With r²SCAN+rVV10, we obtain for the reaction O-H* + SnBr4 → O-SnBr3* + HBr (first ligand exchange) on hydroxylated rutile SnO2 (110) surface with terminal and bridging OH densities of 4.7 and 4.7 nm⁻² respectively (lateral cell area of 1.29 nm²) (remark: sensitive to the slab's thickness) a new Sn-O bond length in the product of 1.96 Å.
With r²SCAN+rVV10, we obtain for the reaction O-Sn(iPr)(NMe2)2* + H2O → O-Sn(iPr)(NMe2)(OH)* + HNMe2 (co-reactant's ligand exchange; following O-H* + Sn(iPr)(NMe2)3 → O-Sn(iPr)(NMe2)2* + HNMe2; the grafted Sn is bonded to one O of the surface) on α-cristobalite SiO2(101) with 4.9 single silanols per nm² (1.63 nm² cell) a newly formed Sn–O bond distance in the final state of 2.03 Å and a newly formed H–O bond distance in the final state of 0.98 Å.